First-principles data

We ran DFT-r2SCAN on rhombohedral BaLa2Co (R3m) and found that its cell volume per atom is 37.3 Å3/atom.

We ran DFT-r2SCAN on cubic V7Ir (Im-3m) and found that its cell volume per atom is 13.2 Å3/atom.

We ran PET-OMAD-S (machine-learned potential) on orthorhombic Li2SrAsH (Cmcm) and found that its cell volume per atom is 16.9 Å3/atom.

We ran SevenNet-0 (machine-learned potential) on orthorhombic Ag2SiTe3 (Cmc21) and found that its cell volume per atom is 31.3 Å3/atom.

We ran MACE-MPA-0 (machine-learned potential) on orthorhombic CoNiAs (Pnma) and found that its cell volume per atom is 12.3 Å3/atom.

We ran DFT-PBEsol on hexagonal Sc3Pd2Ga4 (P-6) and found that its cell volume per atom is 16.9 Å3/atom.

We ran DFT-r2SCAN on tetragonal Mg3Y2 (P4/mmm) and found that its cell volume per atom is 26.7 Å3/atom.

When hexagonal Sc3CoAl3Sn2 (P-62m) is calculated with MACE-MPA-0 (machine-learned potential), the cell volume per atom is 19.1 Å3/atom.